{"formula": "gamma-manganese tetraphosphide", "case": "(001) surface, top layer P, then P and Mn", "xc": "DFT-r2SCAN", "vacuum work function [eV]": 5.35}
{"formula": "monoclinic hafnium oxide", "sg": "P21/c", "case": "Ca–Lu complex (Ca_Hf–Lu_Hf)", "xc": "DFT-HSE06", "remark": "the host may rearrange around Ca_Hf–Lu_Hf(+2); the host may rearrange around Ca_Hf(0)", "pair binding energy (Fermi level at the host's own trapped hole's level, positive if bound) [eV]": 1.02}